First-principles data

Mn6IrCo in P-6m2, Pd substituting for Co, 1 in 6 by PBEsol -> density of states N(E) averaged over approximately EF ± 0.4 eV 1.068 states/eV per atom
Ba3Mg4La in P4/mmm by r²SCAN+D3(BJ)-ATM -> density of states N(E) averaged over approximately EF ± 0.4 eV 0.924 states/eV per atom
CsAlH2 in Cmcm, (100) surface, 14.8 Å film by vdW-DF3-opt2 (remark: doubtful: it includes the strain energy of another functional's geometry) -> surface energy γ 0.41 J/m^2
Sn2Ag2Ba (100) surface in I4/mmm, tetragonal, 4.8 Å thick by MS-B86bl -> density of states N(E) averaged over approximately EF ± 0.2 eV 0.807 states/eV per atom
SnAu3Ag2 in C2, monoclinic by PBEsol -> theoretical band-gap energy 0.00 eV
MnCr2TeO8 in Cmmm by PBEsol+DMFT (remark: not the ground state) -> long-time d-shell moment in the paramagnet (maximum over sites) 2.969 μB, instantaneous d-shell moment (maximum over sites) 3.120 μB
tetragonal AgCs2F4 (001) surface, 14.4 Å thick by r2SCAN -> avg. NN distance rNN 2.434 Å, film thickness measured between the outermost atomic centers 11.65 Å, closest atom–atom distance 2.169 Å
In7Sn5 in Pmm2 by PBEsol (remark: doubtful: the k-mesh, or the interpolation on it, may be too coarse) -> a-axis lattice constant 3.342 Å, cell parameter along the b axis 10.19 Å, c 9.163 Å
Hf5Te4 in I4/m, Ba substituting for Hf (12-fold site), 1 in 15 by MS1 -> energy of substitution 3.25 eV
SrAu3Si2 in P-1, Sn substituting for Si (6-fold site), 1 in 8 by PBEsol -> energy of substitution -0.09 eV
Ir in R-3m by HISS -> theoretical band-gap energy 0.00 eV [lab value: Ir (fcc, Fm-3m): band gap = 0 eV (a metal, no gap)]
ordered CdS0.4Se0.6 in Cm, monoclinic by r2SCAN -> mean atomic volume 27.5 Å³ per atom